First-principles data

Q: What does HSE06 give for W on Hf's site in HfZrO4 in Pc (polar orthorhombic phase, Hf and Zr in alternate (001) planes, charge +1, spin 1/2, about C1 symmetry, nucleus: O with 1 W at 2.03 Å, 1 Hf at 2.09 Å and 1 Zr at 2.20 Å, 2.03 Å from the atom with the most spin)?
A: The smallest-magnitude principal value of the ¹⁷O hyperfine tensor is 4.07 MHz, the ¹⁷O principal hyperfine coupling constant (middle by magnitude) is -6.10 MHz, the largest-magnitude principal value of the ¹⁷O hyperfine tensor is 6.28 MHz and the core-polarization contribution to the ¹⁷O isotropic hyperfine coupling constant is 0.82 MHz.

Q: What does HSE06 give for Be on Al's site in α-Al2O3 in R-3c (charge +1, spin 1, about C1 symmetry, nucleus: O with 3 Al at 1.89 to 1.98 Å, with the most spin, mean of 2 alike)?
A: The smallest-magnitude principal value of the ¹⁷O hyperfine tensor is 33.0 MHz, the ¹⁷O principal hyperfine coupling constant (middle by magnitude) is 34.7 MHz, the largest-magnitude principal value of the ¹⁷O hyperfine tensor is -146 MHz and the core-polarization contribution to the ¹⁷O isotropic hyperfine coupling constant is 50.8 MHz.

Q: What does HSE06 give for the (Ti_{Zr}–Sc_{Zr}) defect complex in monoclinic ZrO2 in P21/c, no. 14 (charge 0, spin 1/2, about C1 symmetry, nucleus: O with 3 Zr at 2.04 to 2.18 Å, 2.9 Å from the atom with the most spin) (remark: a lower, rearranged state exists)?
A: The smallest-magnitude principal value of the ¹⁷O hyperfine tensor is 0.55 MHz, the ¹⁷O principal hyperfine coupling constant (middle by magnitude) is 0.90 MHz, the largest-magnitude principal value of the ¹⁷O hyperfine tensor is -14.2 MHz and the core-polarization contribution to the ¹⁷O isotropic hyperfine coupling constant is 4.12 MHz.

Q: What does HSE06 give for Ti on Hf's site next to Y on Hf's site in HfO2 in Pca21 (charge 0, spin 1/2, about C1 symmetry, nucleus: O with 2 Hf at 2.13 to 2.25 Å, 1 Ti at 2.15 Å and 1 O at 2.25 Å, with the most spin) (remark: a lower, rearranged state exists; the electron may be partly the host's own)?
A: The smallest-magnitude principal value of the ¹⁷O hyperfine tensor is 31.5 MHz, the ¹⁷O principal hyperfine coupling constant (middle by magnitude) is 33.7 MHz, the largest-magnitude principal value of the ¹⁷O hyperfine tensor is -251 MHz and the core-polarization contribution to the ¹⁷O isotropic hyperfine coupling constant is 81.9 MHz.

Task: estimate the HSE06 result for Fe_{Ga} in beta-Ga2O3 (charge -1, spin 2, on the Ga site with 6 O at a mean 2.00 Å, about Cs symmetry, nucleus: O with 2 Ga at 1.80 to 1.89 Å and 1 Fe at 2.08 Å, 2.08 Å from the atom with the most spin, mean of 2 alike).
Answer: smallest-magnitude principal value of the ¹⁷O hyperfine tensor -8.55 MHz, ¹⁷O principal hyperfine coupling constant (middle by magnitude) -10.4 MHz, largest-magnitude principal value of the ¹⁷O hyperfine tensor -14.7 MHz and core-polarization contribution to the ¹⁷O isotropic hyperfine coupling constant 1.24 MHz